DFT results

SiMe2(NMe2)2 adsorbed on α-cristobalite SiO2(101) with 4.9 F per nm², coverage 0.61 per nm², intact
functional: r²SCAN+rVV10
length of the shortest adsorbate-to-surface N-Si bond: 2.04 Å
largest change in silicon-nitrogen bond length on adsorption: 0.149 Å
largest change in carbon-nitrogen bond length on adsorption: 0.047 Å
largest change in silicon-carbon bond length on adsorption: -0.017 Å